DFT results

| crystal | functional | remark | ΔEr (each adsorbed species calculated separately) [eV] |
|---|---|---|---|
| dissociation step *CH₃C(C)OH → *CH₃CC + *OH on the (0001) facet of Ru | optB88-vdW//rev-vdW-DF2 | not checked against measurements | -0.38 |